First-principles data

Calculations on a vacancy of N in wurtzite GaN [P63mc] (charge 0, spin 1/2, about Cs symmetry, nucleus: Ga with 4 N at 1.94 to 1.95 Å, 5.57 Å from the atom with the most spin, mean of 4 alike) with PBEsol on HSE06 geometries yield a net spin on the atom (in its Voronoi cell) of 0.007 electrons.
Calculations on a carbon–silicon divacancy in 4H-carborundum (4H polytype, charge +1, spin 3/2, on the hexagonal site of C and the hexagonal site of Si, about C3v symmetry, nucleus: Si with 4 C at 1.88 to 1.89 Å, 3.58 Å from the atom with the most spin, mean of 3 alike) with HSE (remark: a state with opposed spins is lower; not HSE06's ground state) yield a net spin on the atom (in its Voronoi cell) of 0.000 electrons.
Calculations on a vacancy of O in HfZrO4 [Pc] (polar orthorhombic phase, Hf and Zr in alternate (001) planes, charge -1, spin 1/2, on the O site with 2 Hf and 2 Zr at a mean 2.19 Å, about C1 symmetry, nucleus: Zr with 6 O at 2.10 to 2.26 Å, 3.33 Å from the atom with the most spin) with PBEsol on HSE06 geometries yield a net spin on the atom (in its Voronoi cell) of 0.204 electrons.
With r²SCAN on HSE06 geometries, we obtain for the In–vacancy pair in elemental silicon-I (charge -1, spin 1, about D3d symmetry, nucleus: Si with 3 Si at 2.35 to 2.39 Å and 1 In at 2.83 Å, with the most spin, mean of 6 alike) a net spin on the atom (in its Voronoi cell) of 0.191 electrons.
With r²SCAN on HSE06 geometries, we obtain for a defect pair of an interstitial H atom and an interstitial H atom in β-trisilicon tetranitride (charge -1, spin 1/2, about Cs symmetry, nucleus: Si with 4 N at 1.70 to 1.74 Å, 3.13 Å from the atom with the most spin) (remark: this charge is never the stable one) a net spin on the atom (in its Voronoi cell) of 0.033 electrons.
With HSE, we obtain for F on O's site next to a vacancy of O in alpha-quartz SiO2 [P3221] (charge 0, spin 1/2, about C1 symmetry, nucleus: Si with 2 O at 1.65 Å and 1 Si at 2.40 Å, part of the defect and with the most spin) a net spin on the atom (in its Voronoi cell) of 0.598 electrons, a net s spin on the atom (in its PAW sphere) of 0.068 electrons, a net p spin on the atom (in its PAW sphere) of 0.187 electrons and a net d spin on the atom (in its PAW sphere) of 0.012 electrons.
Calculations on a defect pair of Si at the Hf position and a vacancy on the Hf sublattice in monoclinic hafnium dioxide [P21/c] (charge -3, spin 1/2, about C1 symmetry, nucleus: Hf with 7 O at 2.02 to 2.26 Å, 3.65 Å from the atom with the most spin) with r²SCAN on HSE06 geometries yield a net spin on the atom (in its Voronoi cell) of 0.000 electrons.
Calculations on a vacancy of B in BN [F-43m] (charge 0, spin 3/2, about Td symmetry, nucleus: B with 4 N at 1.52 to 1.58 Å, 1.52 Å from the atom with the most spin, mean of 12 alike) with HSE yield a net spin on the atom (in its Voronoi cell) of -0.005 electrons, a net s spin on the atom (in its PAW sphere) of -0.004 electrons and a net p spin on the atom (in its PAW sphere) of -0.010 electrons.